Calculated properties

α-cristobalite SiO2(101) with 4.9 single silanols per nm², reaction B-O-H* + ZnEt2 → B-O-ZnEt* + C2H6 (next cycle's ligand exchange; following O-H* + BCl3 → O-BCl2* + HCl and then O-BCl2* + H2O → O-BCl(OH)* + HCl and then O-BCl(OH)* + H2O → O-B(OH)2* + HCl; the grafted B is bonded to one O of the surface), 1.63 nm² cell by HSE06-D3(BJ)//r2SCAN+rVV10 (remark: r2SCAN+rVV10 missed its lab check on barriers) -> activation energy Ea measured from the adsorbed state 0.70 eV, energy of the transition state with respect to the infinitely separated reactants -0.02 eV, reverse barrier height measured from the adsorbed product state 1.62 eV, overall Ea (max. rise from any state to a later state, incl. desorption) 0.70 eV
clean m-HfO2(-111), C atom (bonded to 2 O and C, and to O of the surface) of intact adsorbed CF3COOH, adsorbate coverage of 0.76 per nm² by r2SCAN on r2SCAN+rVV10 geometries (remark: at best metastable, as a reacted form is lower; a bond of the surface opens) -> Bader charge on C in the ground state 1.74 e, Bader charge on C in the core-hole state, including the charge of the hole 0.55 e, increase in the adsorbate's Bader electron population with the core hole (an overestimate of the charge transfer) 0.72